In experiments on Si3N4 (amorphous), the band gap is 5.0 eV (approximate value). Within SCAN, willemite-II Si₃N₄ (I4̄3d, No. 220) is found to have a computed largest gap near EF of 4.643 eV and a computed gap between the highest occupied and lowest unoccupied levels of 4.643 eV.
Within PBE+D3(BJ), Ga₄CdMgO₈ (F4̄3m, No. 216) is found to have a computed largest gap near EF of 2.131 eV and a computed gap between the highest occupied and lowest unoccupied levels of 2.131 eV.